DFT results

We ran HSE on a Br-for-C substitution (BrC) in 3C-silicon carbide (space group F4̄3m, cubic) and found that its nearest-neighbor Br-Si distance (charge state +3) is 2.32 Å, its off-center displacement of Br (charge state +3) is 0.00 Å, its nearest-neighbor Br-Si distance (charge state +2) is 2.34 Å, its off-center displacement of Br (charge state +2) is 0.01 Å, its nearest-neighbor Br-Si distance (charge state +1) is 2.36 Å and its off-center displacement of Br (charge state +1) is 0.02 Å.